Q: What does detailed balance with unit sticking on rev-vdW-DF2 give for HMe-amd adsorbed on Al/Cu-terminated θ-CuAl2(101) (HMe-amd: N,N'-dimethylacetamidine) (remark: this method missed its lab check on binding energies)?
A: The log10 of the desorption rate constant in s⁻¹ at 200 °C is 2.8, the log10 of the desorption rate constant in s⁻¹ at 300 °C is 5.4 and the log10 of the desorption rate constant in s⁻¹ at 400 °C is 7.1.

Task: estimate the detailed balance with unit sticking on r²SCAN+rVV10//rev-vdW-DF2 result for Al(CH3CH(CH2)CH3)2Cl adsorbed on Al-terminated NiAl(100) (remark: the same calculation in rev-vdW-DF2 missed its lab check on binding energies).
Answer: log10 of the desorption rate constant in s⁻¹ at 200 °C -7.1, log10 of the desorption rate constant in s⁻¹ at 300 °C -2.7 and log10 of the desorption rate constant in s⁻¹ at 400 °C 0.4

Task: estimate the detailed balance with unit sticking on r²SCAN+rVV10//rev-vdW-DF2 result for SiCl2 adsorbed on Rh(100) (remark: the same calculation in rev-vdW-DF2 missed its lab check on binding energies; some starts fell apart, so it may be short-lived).
Answer: log10 of the desorption rate constant in s⁻¹ at 200 °C -27.0, log10 of the desorption rate constant in s⁻¹ at 300 °C -19.4 and log10 of the desorption rate constant in s⁻¹ at 400 °C -14.1

Task: estimate the detailed balance with unit sticking on optB88-vdW//rev-vdW-DF2 result for AlH3(N(CH3)3) adsorbed on Al-terminated Ni2Al3(10-11) (remark: the same calculation in rev-vdW-DF2 missed its lab check on binding energies).
Answer: log10 of the desorption rate constant in s⁻¹ at 200 °C -2.7, log10 of the desorption rate constant in s⁻¹ at 300 °C 0.9 and log10 of the desorption rate constant in s⁻¹ at 400 °C 3.4